## YTiN2 (R-3m)
r2SCAN results
main component V_zz of the EFG tensor at N: -0.36 ×10²¹ V/m²
η of the EFG at N: 0.00
absolute value of eQV_zz/h at the nitrogen nucleus: 0.176 MHz
max. NQR freq. (N): 0.132 MHz

## Rb2CdH4 (#62)
r2SCAN results
main component V_zz of the EFG tensor at Cd: 2.00 ×10²¹ V/m²
η of the EFG at Cd: 0.31

## Pt3SnBi5 (P2/m)
r²SCAN+rVV10 results
main component V_zz of the EFG tensor at Sn: -12.4 ×10²¹ V/m²
η of the EFG at Sn: 0.77

## ordered Sr0.5Ca1.5Ni (#12)
r²SCAN+rVV10 results
main component V_zz of the EFG tensor at Sr: -4.01 ×10²¹ V/m²
η of the EFG at Sr: 0.07
absolute value of eQV_zz/h at the strontium nucleus: 29.6 MHz
max. NQR freq. (Sr): 4.93 MHz

## LiGd(CN2)2 (P21/m)
r2SCAN results
main component V_zz of the EFG tensor at Li: 0.153 ×10²¹ V/m²
η of the EFG at Li: 0.47
absolute value of eQV_zz/h at the lithium nucleus: 0.148 MHz
max. NQR freq. (Li): 0.077 MHz
main component V_zz of the EFG tensor at Gd: 12.6 ×10²¹ V/m²
η of the EFG at Gd: 0.42

## CmHBr2 (#194)
r²SCAN+rVV10 results
main component V_zz of the EFG tensor at H: -0.47 ×10²¹ V/m²
η of the EFG at H: 0.02
absolute value of eQV_zz/h at the hydrogen nucleus: 0.033 MHz
max. NQR freq. (H): 0.025 MHz
main component V_zz of the EFG tensor at Br: 3.44 ×10²¹ V/m²
η of the EFG at Br: 0.02

## LiTlCoF6 (#102)
r²SCAN+U results
main component V_zz of the EFG tensor at Li: -0.033 ×10²¹ V/m²
η of the EFG at Li: 0.16
absolute value of eQV_zz/h at the lithium nucleus: 0.032 MHz
max. NQR freq. (Li): 0.016 MHz
main component V_zz of the EFG tensor at Tl: 11.9 ×10²¹ V/m²
η of the EFG at Tl: 0.50

## vanadium(III) oxyfluoride (#62)
r²SCAN+U results
main component V_zz of the EFG tensor at V: -3.98 ×10²¹ V/m²
η of the EFG at V: 0.77
absolute value of eQV_zz/h at the vanadium nucleus: 5.00 MHz
max. NQR freq. (V): 1.01 MHz
main component V_zz of the EFG tensor at O: 1.44 ×10²¹ V/m²
η of the EFG at O: 0.86